Q: What does HSE06 give for RbSbS3 in Pca2_1, #29?
A: The computed direct band gap is 2.72 eV and the computed fundamental gap including spin–orbit effects is 2.61 eV.

Task: estimate the r2SCAN+rVV10 result for Mg8Hg7RhSe8S8 in R3m.
Answer: site magnetic moment (max.) 1.54 μ_B, μ_0M 0.00 T and magnetic energy difference ΔE = E_other − E_FM (lowest-energy other order) -60 meV per magnetic atom

Q: What does r²SCAN give for CsLaCo2Ni2As4 in P-4m2, #115?
A: The elastic shear modulus is 36 GPa and the modulus of elasticity is 89 GPa.

Q: What does PBEsol give for Sc3Cu5 in P4/mmm?
A: The ΔH_f is -0.24 eV/atom.

Task: estimate the r²SCAN result for LuCo15Ga16 in Fm-3m, #225.
Answer: V/N 12.2 Å³/atom

Q: What does r2SCAN+rVV10 give for CeTh3C4 in P4/mmm?
A: The ΔH_f is -0.37 eV/atom.

Task: estimate the r²SCAN result for TaMnSi in Pnma, #62.
Answer: ΔH_f -0.58 eV/atom

Task: estimate the r2SCAN+U+rVV10 result for Ni4MnRe4As2TeO28 in P312.
Answer: B_0 67 GPa